Ta₂Pd₃Pt₄ [C2/m, monoclinic] by r2SCAN => states at the Fermi level per eV per atom of its element (Ta 5d) 0.70, states at the Fermi level per eV per atom of its element (Pd 4d) 0.28, states at the Fermi level per eV per atom of its element (Pt 5d) 0.31
BaPdZn₂Ga [P4/mmm, tetragonal] by r2SCAN => reflectance (450 nm) 58 %, reflectance (550 nm) 57 %, reflectance (633 nm) 55 %, reflectance (650 nm) 54 %
Ca6IrZn2 [P21/c] by r2SCAN => electrons per atom (filled shells, Ir 5d) 8.9, band centre from the Fermi level (filled shells, Ir 5d) -2.11 eV, electrons per atom (filled shells, Zn 3d) 10, band centre from the Fermi level (filled shells, Zn 3d) -7.34 eV
ScMgPt₂Ga₄ [Amm2, orthorhombic] by r2SCAN => formation energy -0.78 eV per atom
LaNiGe₃ [I4mm, tetragonal] by r2SCAN => resistivity times mean free path along worst axis 47.5 ×10⁻¹⁶ Ω m²
Rb₆UMo₄O₁₈ [C2/c, monoclinic] by r2SCAN => mean Bader basin volume (Rb) 26.4 Å³, mean Bader basin volume (U) 14.8 Å³, mean Bader basin volume (Mo) 11.3 Å³, mean Bader basin volume (O) 18.5 Å³
LaScGa [P4/nmm] by r2SCAN => elastic constant (C11) 93.5 GPa, elastic constant (C12) 18.5 GPa, elastic constant (C13) 47.1 GPa, elastic constant (C33) 73.5 GPa, elastic constant (C44) 14.9 GPa, elastic constant (C66) 44.2 GPa
Ca₃B₂N₄ [Immm, orthorhombic] by r2SCAN => hole mass (along b) 0.52 m_e, hole mass (along c) 2.1 m_e, hole mass (along a) 2.9 m_e
Pd₇B₃ [P6₃mc, hexagonal] by r2SCAN => reflectance (450 nm) 46 %, reflectance (550 nm) 50 %, reflectance (633 nm) 54 %, reflectance (650 nm) 56 %
Ni₅Pt₆Ge [Immm, orthorhombic] by r2SCAN => field gradient Vzz (Ge) -2.52 ×10²¹ V/m², field gradient's asymmetry (Ge) 0.39, quadrupole coupling size (Ge) 11.9 MHz, highest NQR line (Ge) 1.96 MHz
Nb3Be2 [P4/mbm] by r2SCAN => electrons outside the atoms per formula unit 0.74
Li₃Ni₃FeO₈ [P1̄, triclinic] by r²SCAN+U => field gradient Vzz (Fe) -3.92 ×10²¹ V/m², field gradient's asymmetry (Fe) 0.92